Simulation summary

formula & case & functional & D(E) averaged from about 0.2 eV below to about 0.2 eV above E$_{F}$ [states/eV per atom] \\
\hline
TaS$_{2}$ & sheet & LDA & 0.754 \\